DFT results

Q: What does PBE0-D3(BJ) give for gaseous SbCl2(NEt2)?
A: The dipole moment is 3.70 D, the orbital energy of the HOMO is -6.85 eV, the theoretical HOMO–LUMO gap is 5.45 eV, the zero point energy is 370.5 kJ mol⁻¹, the standard molar entropy at 298 K is 467 J/(mol K) and the strongest infrared absorption peak, harmonic wavenumber is 334 cm^-1.

Task: estimate the PBE0-D3(BJ) result for gaseous [Ga(OEt)3]2.
Answer: dipole moment 0.68 D, orbital energy of the HOMO -7.45 eV, theoretical HOMO–LUMO gap 7.15 eV, zero point energy 1113.8 kJ mol⁻¹, standard molar entropy at 298 K 798 J/(mol K) and strongest infrared absorption peak, harmonic wavenumber 1148 cm^-1

Q: What does scalar-relativistic r2SCAN give for a pair of neutral Se and Ba atoms in vacuum (sign convention: + for a positive Ba end, state: lowest found)?
A: The dipole moment at a separation of 1.3 Å is 1.27 D, the dipole moment at a separation of 1.4 Å is 1.74 D, the dipole moment at a separation of 1.5 Å is 2.12 D, the dipole moment at a separation of 1.6 Å is 1.36 D, the dipole moment at a separation of 1.8 Å is 2.91 D and the dipole moment at a separation of 2 Å is 4.91 D.

Task: estimate the PBE0-D3(BJ) result for gaseous [Zn(NCO)2]2.
Answer: dipole moment 0.01 D, orbital energy of the HOMO -8.44 eV, theoretical HOMO–LUMO gap 6.74 eV, zero point energy 143.4 kJ mol⁻¹, standard molar entropy at 298 K 556 J/(mol K) and strongest infrared absorption peak, harmonic wavenumber 2356 cm^-1